Calculated properties

* Al3 Ir1 (0001) surface [P63/mmc, no. 194], film thickness 11.6 Å: LDA vacuum work function 3.80 eV
* Bi1 Sc6 Se3 (010) surface [P21/m, no. 11], film thickness 7.7 Å: HSE06 vacuum work function 3.43 eV
* C1 Hf5 N4 (001) surface [I4/mmm, no. 139], film thickness 11.3 Å: HSE06 vacuum work function 1.78 eV
* Au1 Cu1 (001) surface [I41/amd, no. 141], film thickness 12.0 Å: HSE06 vacuum work function 4.64 eV
* As1 C2 Hf4 S1 (11-20) surface [P-6m2, no. 187], film thickness 8.4 Å: r2SCAN+SOC vacuum work function 3.67 eV
* Ir1 Mg1 Sc2, thin (110)-oriented layer, slab thickness of about 9 Å, indexed in the ordered cell, Ir atoms nearest the surface replaced with Rh: HSE06 vacuum work function 3.68 eV
* Sc6 Se5 Si1 (010) surface [C2/m, no. 12], film thickness 17.2 Å: HSE06 vacuum work function 2.80 eV
* ScInO [R-3m], (10-11) surface, 11.8 Å film: PBEsol vacuum work function 3.50 eV